Co₃NiCu₁₀ (C2)
functional: HSE06
remark: doubtful: it includes the strain energy of another functional's geometry
Co₂Cu₅–Ni₂Cu₅ mixing energy (Immm endmembers as reference): -18.02 meV/atom